Calculated properties

SiO* dissociation to O* and Si* on the Ru(10-15) surface by optB88-vdW//rev-vdW-DF2 (remark: the same calculation in rev-vdW-DF2 missed its lab check; the saddle has no imaginary mode on a rigid slab) -> transition-state energy relative to the adsorbed reactant 1.10 eV, transition-state energy relative to the gas-phase reactant -2.91 eV